DFT results

[TASK] interface-adjacent O vacancy for o-HfO2(100) on a-SiO2, z = 0.6 Å into a-SiO2 (z = 0 at interface 1), bonding neighbors: 1 Hf, 1 Si (remark: one site in one model; a metastable level in HSE06; the carrier is trapped on other atoms nearby; not converged with the cell's size; the same calculation in HSE06 missed its lab check): E(-1/-2) − E_v, orthorhombic HfO2 = 5.31 eV